{"formula": "GaPOS₃", "sg": "P1", "xc": "evGW@r2SCAN", "calculated direct gap Eg,dir [eV]": 5.498}
{"formula": "Sr₃SSe₂", "sg": "Immm", "xc": "DFT (PBEsol)", "polarization-averaged long-wavelength refractive index": 2.288}
{"formula": "RbTlHgS₂", "sg": "P2/c", "xc": "r2SCAN+rVV10", "formation enthalpy [eV/atom]": -0.68}
{"formula": "P₄Te₃", "sg": "R3̄m", "xc": "DFT (PBEsol)", "mean density of states in a window of roughly ±0.2 eV centred on EF [states/eV per atom]": 0.175, "Voigt–Reuss–Hill shear modulus [GPa]": 40.16, "isotropic Young's modulus in the Voigt–Reuss–Hill (VRH) scheme [GPa]": 100.0, "second-order elastic constant C11 [GPa]": 122.8, "second-order elastic constant C12 [GPa]": 51.13, "second-order elastic constant C13 [GPa]": 42.18}
{"formula": "ScGe (scandium monogermanide)", "sg": "Cmcm", "xc": "MACE-MPA-0 (machine-learned potential)", "remark": "without LO-TO splitting", "highest Γ-point phonon frequency [cm^-1]": 252}
{"formula": "Sr₃Fe₂O₅", "sg": "Immm", "case": "under 6 GPa pressure", "xc": "hybrid DFT (HSE06)", "atomic volume [Å3/atom]": 13.8}
{"formula": "BaCaW2O8", "sg": "I-4", "xc": "DFT (r2SCAN)", "Voigt–Reuss–Hill shear modulus [GPa]": 29.40, "isotropic Young's modulus in the Voigt–Reuss–Hill (VRH) scheme [GPa]": 77.54, "highest phonon frequency at q = 0 for the cell used in the calculation [cm^-1]": 934.2, "enthalpy of mixing ΔH_mix from the I41/a end members BaWO₄ and CaWO₄ [meV atom⁻¹]": 35.19, "ν (Hill average)": 0.319, "isotropic aggregate VP [km s⁻¹]": 4.218}
{"formula": "Sr₃Sc₂O₅S", "sg": "P4/mmm", "xc": "DFT (PBEsol)", "atomic volume [Å3/atom]": 15.9}